With r2SCAN meta-GGA, we obtain for a Sb-on-Zr substitution in m-ZrO2 (charge state +1) a Bader charge of O (mean over 5 atoms 2.0 Å from the defect's centre) of -1.30 e, a Bader charge of O (one atom 2.1 Å from the defect's centre) of -1.34 e, a Bader charge of O (one atom 2.6 Å from the defect's centre) of -1.32 e, a Bader charge of Zr (one atom 3.3 Å from the defect's centre) of 2.66 e, a Bader charge of Zr (one atom 3.4 Å from the defect's centre) of 2.67 e and a Bader charge of Zr (mean over 2 atoms 3.5 Å from the defect's centre) of 2.66 e. With r²SCAN on r²SCAN+rVV10 geometries, we obtain for a surface O atom (bonded to 2 H and Ga; donating 2 H bonds to O; level with the surface's top heavy atom; one of 3 alike) of (3OH + H2O)/GaN(0001) with one adsorbate on each top-layer Ga (remark: the slab has an unscreened polarization field; the surface is metastable, as it has a lower form) a Bader charge of O (ground state) of -1.34 e, a Bader charge of O (with the core hole, counting its charge) of -0.86 e and a range of the initial-state O 1s shifts over the like atoms (highest less lowest) of 0.14 eV. With r²SCAN on r²SCAN+rVV10 geometries, we obtain for a surface O atom (bonded to 2 Hf, and to Hf of the adsorbate; 0.1 Å above the adsorbate-free surface's top heavy atom) beside intact adsorbed Hf(NMe2)4 on bare monoclinic HfO2(-111) (coverage 0.76 per nm²) a Bader charge of O (ground state) of -1.31 e and a Bader charge of O (with the core hole, counting its charge) of -0.79 e. With r²SCAN on r²SCAN+rVV10 geometries, we obtain for an O atom (in Cl3GaHHfO2; bonded to H and Ga; accepting an H bond from O) of the adsorbed product of the step Ga-O-H* + HfCl4 → Ga-O-HfCl3* + HCl (earlier: GaMe3 binds at O-H and loses Me as CH4, then H2O replaces the grafted group's Me with OH, releasing CH4 (twice)) on OH-terminated α-cristobalite SiO2(101) bearing 4.9 single Si–OH groups per square nanometer (coverage = 0.61/nm2) (remark: the product may have lower forms) a Bader charge of O (ground state) of -1.25 e, a Bader charge of O (with the core hole, counting its charge) of -0.73 e and an adsorbate's gain of Bader electrons with the core hole (which overstates the charge transfer) of 0.16.